Computed values

Task: estimate the RPBE result for the (0001) Li$_6$Cu$_7$ surface in R$\bar{3}$m.
Answer: DFT (RPBE) adsorption energy for H* -0.40 eV, RPBE-calculated adsorption energy E$_{ads}$ for OH -2.01 eV and RPBE adsorption energy of H relative to that of OH 1.61 eV

Q: What does r2SCAN+D4 give for Bi$_2$SbSe$_3$ in P$\bar{3}$m1?
A: The shear modulus is 19 GPa and the modulus of elasticity in tension is 47 GPa.

Q: What does r2SCAN meta-GGA give for Pt$_6$Cu$_5$In in P2/m?
A: The shear modulus is 63 GPa and the modulus of elasticity in tension is 170 GPa.

Q: What does r2SCAN meta-GGA give for the (11$\bar{2}$6) V$_6$MnGa surface in R$\bar{3}$m?
A: The surface energy is 2.58 J m-2.

Q: What does r2SCAN meta-GGA give for the (110) Ni$_{21}$Sb$_2$P$_6$ surface in Fm$\bar{3}$m (non-spin-polarized)?
A: The work function Φ is 4.95 eV.

Q: What does r2SCAN+U give for NiC2O4 in P21/c?
A: The shear modulus is 48 GPa and the modulus of elasticity in tension is 116 GPa.

Task: estimate the r2SCAN meta-GGA result for SrAs$_2$S$_4$ in P1.
Answer: bulk elastic modulus 22 GPa

Q: What does r2SCAN meta-GGA give for HfNbC in P4/nmm?
A: The shear modulus is 96 GPa and the modulus of elasticity in tension is 247 GPa.